Simulation summary

reaction CH2CHCH(a) → CHCHCH(a) + H(a) on δ-Ni2Si(100), Ni termination, b < a < c axis convention
functional: r2SCAN+rVV10//rev-vdW-DF2
remark: not checked against measurements
ΔrE for separately adsorbed species: -0.02 eV

α-cristobalite SiO2(101) surface with a single-silanol density of 4.9 nm⁻², reaction O-SiH(NMe2)2* + O → O-Si(NMe2)2* + OH (hydrogen abstraction by a radical; following O-H* + SiH(NMe2)3 → O-SiH(NMe2)2* + HNMe2; the grafted Si is bonded to one O of the surface), 1.63 nm² supercell
functional: r2SCAN+rVV10
remark: not checked against measurements
reaction energy at the most stable site found, from separated reactants to separated products: -0.59 eV

OSG (SiCOH) with one methyl group per three Si atoms (modeled as Si30C10O55H30), reaction Si-CH3 + HF → Si-F + CH4 of one molecule with one Si-CH3 bond, single site chosen for a low-energy transition state: bond length 1.84 Å, Si under attack with 3 O and 1 C neighbors, departing C with 3 H and 1 Si neighbors and angles to the bond of 110°, 111° and 112°
functional: r2SCAN on r2SCAN+rVV10 geometries
remark: the same calculation in r2SCAN+rVV10 missed its lab check on reaction energies; the glass is a bond-switching model
final-state energy relative to the free reactant molecule and pristine glass (by-product in the gas phase, negative if exoergic): -1.77 eV

the reaction Ti(N(CH3)2)2* → Ti(CH3NCH2)(N(CH3)2)* + H* on Si-terminated C49-TiSi2(021) (axes a < c < b)
functional: rev-vdW-DF2
remark: this method puts whole depositions too far uphill
ΔrE for separately adsorbed species: -0.03 eV

otherwise bare InP(001)-(2×4) with surface heterodimers, reaction H* + H* → H2(g) (recombinative desorption) at the two atoms of one dimer (In-H and P-H), 2.77 nm² supercell
functional: ωB97M-V//r2SCAN+rVV10
remark: not checked against measurements
overall reaction energy, products separated: 0.46 eV
reaction energy ΔE before by-product desorption, products adsorbed: 0.38 eV
E_des (product): 0.08 eV

surface reaction Al(CH3)2Cl_ads → Al(CH3)2_ads + Cl_ads on NiAl(110), Al/Ni termination
functional: r2SCAN+rVV10//rev-vdW-DF2
remark: this method puts whole depositions too far uphill
ΔrE for separately adsorbed species: 0.05 eV

COOH(ads) → CO(ads) + OH(ads) on Mo5Si3(110) with Si termination
functional: r2SCAN+rVV10//rev-vdW-DF2
remark: not checked against measurements
ΔrE for separately adsorbed species: -1.09 eV

reaction HiPr-amd* → iPr-amd* + H* on Co/Si-terminated CoSi2(110), HiPr-amd: N,N'-diisopropylacetamidine, iPr-amd: N,N'-diisopropylacetamidinate
functional: RPBE//rev-vdW-DF2
remark: not checked against measurements
ΔrE for separately adsorbed species: -0.36 eV

amorphous InGaZnO4 surface bearing 6.9 OH per square nanometre, etch step *Ga + *OH + HF(g) + HF(g) → *Ga-F + HF(g) + H2O(g) (HF turning OH into H2O, with a second HF as the proton's relay, with its F going to Ga), 1.16 nm² supercell
functional: ωB97M-V//r2SCAN+rVV10
remark: not checked against measurements; one patch of a glass that a learned potential made; the surface is metastable, as it has a lower form
net reaction energy including product desorption, relative to the separated reactants: -0.34 eV
reaction energy from the separated reactants to the separated products, at the best site found: -0.38 eV

surface reaction NH3(ads) + I(ads) → NH2(ads) + HI(ads) on Ru(0001)
functional: optB88-vdW//rev-vdW-DF2
remark: not checked against measurements
ΔrE for separately adsorbed species: 2.20 eV

reaction TiCpNCl2* → TiNCl2* + (Cp)* on N/Ti-terminated TiN(100)
functional: r2SCAN+rVV10//rev-vdW-DF2
remark: this method puts whole depositions too far uphill
ΔrE for separately adsorbed species: -0.18 eV

reaction Rh(cod)* → Rh(cyclo[CH2CH2CHCHCH2CHCHCH])* + H* on Rh(211), cod: 1,5-cyclooctadiene
functional: optB88-vdW//rev-vdW-DF2
remark: this method puts whole depositions too far uphill
ΔrE for separately adsorbed species: -0.11 eV

bare W(110), reaction HfCp(OMe)3 → C8H13HfO3* + H* (by C-H scission; HfCp(OMe)3 = (cyclopentadienyl)trimethoxohafnium) at a full inhibitor layer of acetylacetone (enol) (bound by Hacac → C5H7O2* + ½ H2; 2.7 per nm²), less one molecule per cell,, 1.48 nm² cell
functional: r2SCAN+rVV10
remark: not checked against measurements; other bonds change too
energy of the adsorbed products relative to the separated reactants: -3.45 eV

reaction NO* → N* + O* on Ni/Si-terminated NiSi(010) (axes b < a < c)
functional: optB88-vdW//rev-vdW-DF2
remark: not checked against measurements
ΔrE for separately adsorbed species: -3.10 eV

surface reaction Al(N(CH3)2)2(acac)(ads) → Al(N(CH3)2)2(ads) + acac(ads) on Al/Sc-terminated Al3Sc(111), acac: acetylacetonate
functional: RPBE//rev-vdW-DF2
remark: this method puts whole depositions too far uphill
ΔrE for separately adsorbed species: -0.65 eV

SiCl(CH3)2(a) → SiClCH3(a) + CH3(a) on the copper (111) surface
functional: RPBE//rev-vdW-DF2
remark: not checked against measurements
ΔrE for separately adsorbed species: 0.96 eV

Mo(110) (clean surface), reaction C6H17N2Si* + H2O → SiMe2(NMe2)2 + OH* at a full inhibitor layer of bis(dimethylamino)dimethylsilane (bound by SiMe2(NMe2)2 → SiC6H17N2* + ½ H2; 2.0 per nm²), surface cell area 1.54 nm²
functional: r2SCAN+rVV10
remark: this method missed its lab check on layers' densities and losses; other bonds change too
energy of the adsorbed products relative to the separated reactants: -0.93 eV
energy of the separated products relative to the separated reactants: 0.06 eV
byproduct desorption energy, E_des: 0.98 eV

hydroxylated (0001) surface of wurtzite ZnO with 5.6 bridging OH groups per nm², reaction OH* + BuSH → SBu* + H2O (BuSH = butanethiol), surface cell area 1.08 nm²
functional: optB88-vdW//r2SCAN+rVV10
remark: not checked against measurements; the polar slab has an unscreened field
energy of the adsorbed products relative to the separated reactants: -1.94 eV
energy of the separated products relative to the separated reactants: -0.72 eV
net reaction energy with reactants and products at infinite separation and the surface annealed: -0.94 eV
byproduct desorption energy, E_des: 1.22 eV

amorphous Ta2O5 with 4.7 OH per nm², reaction Ru(tmm)(CO)3 → Ru(tmm)(CO)2* + CO (Ru(tmm)(CO)3 = tricarbonyl(trimethylenemethane)ruthenium) at a full inhibitor layer of acetic acid (bound by AcOH + OH* → C2H3O2* + H2O; 3.9 per nm²), less one molecule per cell,, 1.27 nm² cell
functional: ωB97M-V//r2SCAN+rVV10
remark: not checked against measurements; one patch of a glass that a learned potential made; other bonds change too; the slab has a lower form
energy of the adsorbed products relative to the separated reactants: 0.05 eV
energy of the separated products relative to the separated reactants: 0.19 eV

AlN(0001), with NH2 on three in four of the top Al atoms and NH3 on the rest, carrying the product of Ru(tmm)(CO)3 → Ru(tmm)(CO)2* + CO, reaction Ru(tmm)(CO)2* + H2 → RuH(CO)2(tmm·H)* (and then RuC6H8O2 leaves to the gas), surface cell area 1.00 nm²
functional: rev-vdW-DF2//r2SCAN+rVV10
remark: not checked against measurements; the polar slab has an unscreened field; the precursor's own reaction is doubtful
reaction energy with the products still adsorbed and the surface annealed, referenced to the separated reactants: -0.53 eV
net reaction energy with reactants and products at infinite separation and the surface annealed: -0.01 eV
byproduct desorption energy, E_des: 0.52 eV

P2O5-SiO2 glass with an atomic ratio Si:P of 8:1 (model composition Si32P4O74), reaction P=O + HF → P(F)-OH of one molecule with one P=O bond, one site chosen for a low-lying TS, bond length 1.46 Å, attacked P neighbors: 4 O, double-bond O neighbors: 1 P
functional: rev-vdW-DF2 on r2SCAN+rVV10 geometries
remark: the same calculation in r2SCAN+rVV10 missed its lab check on reaction energies; the glass is a bond-switching model
reaction energy relative to the gas-phase molecule and the pristine glass (negative = exothermic): -0.10 eV

non-crystalline Si3N4 with 4.3 surface NH2 and 4.3 surface NH per square nanometer, reaction [C2H3O2]* + Hf(OtBu)4 → OtBu* + [C2H3O2]Hf(OtBu)3 (Hf(OtBu)4 = tetrakis(tert-butoxo)hafnium) at a full inhibitor layer of acetic acid (bound by AcOH + NH2* → C2H3O2* + NH3; 4.3 per nm²), less one molecule per cell,, surface cell area 1.16 nm²
functional: ωB97M-V//r2SCAN+rVV10
remark: not checked against measurements; its edge-sharing tetrahedra may be unusually reactive; one patch of a glass that a learned potential made; the slab has a lower form
energy of the adsorbed products relative to the separated reactants: -1.21 eV
energy of the separated products relative to the separated reactants: -0.45 eV

the reaction AlH(CH3)I* → Al(CH3)I* + H* on Al-terminated Al3Ti(110)
functional: r2SCAN+rVV10//rev-vdW-DF2
remark: this method puts whole depositions too far uphill
ΔrE for separately adsorbed species: 0.00 eV

surface reaction Al(CH3)2Cl* + TaF5* ⟶ Al(CH3)2ClF* + TaF4* on the Al-terminated Al3Ta(110) slab
functional: optB88-vdW//rev-vdW-DF2
remark: this method puts whole depositions too far uphill
ΔrE for separately adsorbed species: -0.48 eV